DFT results

Compound & Symmetry & Case & Method & Remark & Result & observed \\
\hline
MgGeP2 & I-42d & Pt substituting for Ge, 1 in 8 & SCAN & - & computed widest gap near the Fermi level 0.819 eV; computed gap between filled and empty levels 0.000 eV & undoped MgGeP2 (sphalerite, F-43m): band gap 2.0 eV \\
tetragonal Ga2Se2Te & I41md, tetragonal & Sn_Te, 1 of 8 replaced & r²SCAN & - & computed widest gap near the Fermi level 0.945 eV; computed gap between filled and empty levels 0.945 eV & - \\
orthorhombic Zn2SSe & Pmm2, orthorhombic & neutral Zn_S (site 1 of 3), cell size N_atoms = 24 & PBE0-1/3 & - & computed widest gap near the Fermi level 1.922 eV; computed gap between filled and empty levels 0.000 eV & - \\
BaCu4Se3 & Cmcm & Cl substituting for Se (6-fold site), 1 in 12 & HSE06 & - & computed widest gap near the Fermi level 1.240 eV; computed gap between filled and empty levels 0.000 eV & - \\
MgSn4ZnO6 & - & neutral V_Sn (site 1 of 4) in a sheet, cell size N_atoms = 36 & HSE03 & - & computed widest gap near the Fermi level 1.621 eV; computed gap between filled and empty levels 1.318 eV; net spin moment of the cell 2 μB; largest spin moment on one atom 0.115 μB & - \\
monoclinic ScInGe2O7 & C2, monoclinic & Y_Sc, 1 of 4 replaced & HSE06 & - & computed widest gap near the Fermi level 4.798 eV; computed gap between filled and empty levels 4.798 eV & - \\
tetragonal Zn2PBr & P-4m2, tetragonal & Se_Br, 1 of 8 replaced & PBEsol & - & computed widest gap near the Fermi level 1.465 eV; computed gap between filled and empty levels 0.000 eV & - \\
tetragonal Rb2NiF5 & P4/mmm, tetragonal & - & HSE06 & doubtful: the moment doesn't fit the electron count, so bands are partly filled on this k-mesh & computed widest gap near the Fermi level 0.503 eV; computed gap between filled and empty levels 0.000 eV; largest spin moment on one atom 0.249 μB & - \\
PdPt3S4 & P42/m & neutral S vacancy, 32-atom cell & HSE06 & - & computed widest gap near the Fermi level 0.702 eV; computed gap between filled and empty levels 0.702 eV & - \\
Ca2PbBr6 & - & neutral V_Ca in a sheet, cell size N_atoms = 27 & r²SCAN+rVV10 & - & computed widest gap near the Fermi level 3.106 eV; computed gap between filled and empty levels 0.664 eV & - \\
monoclinic Bi2InS4Cl & C2/m, monoclinic & Pb_Bi, 1 of 6 replaced & AM05 & doubtful: the moment doesn't fit the electron count, so bands are partly filled on this k-mesh & computed widest gap near the Fermi level 1.517 eV; computed gap between filled and empty levels 0.000 eV & - \\
orthorhombic NaCNS & Pnma, orthorhombic & Cl_S, 1 of 8 replaced & AM05 & - & computed widest gap near the Fermi level 3.008 eV; computed gap between filled and empty levels 0.957 eV & - \\